First-principles data

Calculations on Fe2Co3Ni3 (P-4m2) (+0.5% biaxial strain in the (001) plane) with DFT (LDA) yield a lattice strain perpendicular to the (001) planes of -0.598 %.
Calculations on Ti2Co3Al3 (P-4m2) (-0.75% biaxial strain in the (001) plane) with DFT-PBE yield a lattice strain perpendicular to the (001) planes of 0.816 %.
Calculations on SnSi6C7 (I-4m2) (-2% biaxial strain in the (001) plane) with DFT-PBE yield a lattice strain perpendicular to the (001) planes of 1.369 %.
Calculations on ordered Hf0.5Zr0.5O2 (P-4m2) (+0.75% biaxial strain in the (001) plane) with DFT (LDA) yield a lattice strain perpendicular to the (001) planes of -0.311 %.
Calculations on CoNi4Si10 (I4/m) (+1% biaxial strain in the (001) plane) with DFT-r2SCAN yield a lattice strain perpendicular to the (001) planes of -1.164 %.
With DFT-r2SCAN, we obtain for TaVRu2 (P4/mmm) (-1.5% biaxial strain in the (001) plane) a lattice strain perpendicular to the (001) planes of 1.711 %.
Calculations on CuInGeS4 (I-4) (+2.4% biaxial strain in the (001) plane) with DFT-PBE yield a lattice strain perpendicular to the (001) planes of -2.765 %.
With DFT-PBE, we obtain for Li3Co4O4F3 (I4/mmm) (-1% biaxial strain in the (001) plane) a lattice strain perpendicular to the (001) planes of 1.023 %.
With DFT-PBE, we obtain for δ′-Ti2N (I41/amd) (+0.8% biaxial strain in the (001) plane) a lattice strain perpendicular to the (001) planes of -0.469 %.
With DFT-PBE, we obtain for K2OsCl5Br (I4mm) (+1.5% biaxial strain in the (001) plane) a lattice strain perpendicular to the (001) planes of -1.649 %.
With DFT-PBEsol, we obtain for InTe (I4/mcm) (+1% biaxial strain in the (001) plane) a lattice strain perpendicular to the (001) planes of -0.527 %.
Calculations on Ti3MoRuCo (P4mm) (-1% biaxial strain in the (001) plane) with DFT-PBE yield a lattice strain perpendicular to the (001) planes of 0.716 %.
Calculations on SrCaGaTaO6 (I-4) (+2.4% biaxial strain in the (001) plane) with DFT-r2SCAN yield a lattice strain perpendicular to the (001) planes of -1.776 %.
With DFT-PBEsol, we obtain for TiTaNbCo9 (P4mm) (+1.6% biaxial strain in the (001) plane) a lattice strain perpendicular to the (001) planes of -1.581 %.
Calculations on Pt5TlSi (P4/mmm) (+1.5% biaxial strain in the (001) plane) with DFT-PBEsol yield a lattice strain perpendicular to the (001) planes of -1.630 %.
With PBE+D3(BJ), we obtain for WSe3 (P-421m) (+0.8% biaxial strain in the (001) plane) a lattice strain perpendicular to the (001) planes of -0.339 %.
With DFT-PBEsol, we obtain for Li2CdSiSe4 (I-4) (+1.2% biaxial strain in the (001) plane) a lattice strain perpendicular to the (001) planes of -1.660 %.
With DFT-r2SCAN, we obtain for alpha-NaOH (Cmcm) (+1.5% biaxial strain in the (001) plane) a lattice strain perpendicular to the (001) planes of -0.556 %.
Calculations on K2NiF4-type Sr2ZrO4 (-4.5% biaxial strain in the (001) plane) with DFT-r2SCAN yield a lattice strain perpendicular to the (001) planes of 2.977 %.
With DFT-PBE, we obtain for LaBiAl2O6 (I-42m) (+0.75% biaxial strain in the (001) plane) a lattice strain perpendicular to the (001) planes of -0.633 %.
With DFT-PBE, we obtain for KLiTe (P4/nmm) (-1% biaxial strain in the (001) plane) a lattice strain perpendicular to the (001) planes of 0.917 %.
With DFT-PBEsol, we obtain for TiNbN2 (P4/mmm) (-0.8% biaxial strain in the (001) plane) a lattice strain perpendicular to the (001) planes of 0.383 %.
Calculations on tetragonal PbTiO3 (+0.8% biaxial strain in the (001) plane) with DFT-PBEsol yield a lattice strain perpendicular to the (001) planes of -1.996 %.
Calculations on KLaTi2O6 (I-42m) (-0.8% biaxial strain in the (001) plane) with DFT-PBE yield a lattice strain perpendicular to the (001) planes of 0.647 %.